CdSrSbH (P3m1)
functional: DFT-r2SCAN
maximum longitudinal thickness-mode coupling k_t²: 5.3 %
highest effective piezoelectric coefficient d_33 along any direction: 14.9 pC/N
highest longitudinal piezoelectric stress constant: 0.64 C/m2
highest e31,f of a substrate-clamped film: 0.43 C/m2
maximum longitudinal piezoelectric voltage coefficient: 93.3 mV m/N
largest ratio of the squared effective piezoelectric coefficient e31,f to the absolute permittivity: 1.0 GPa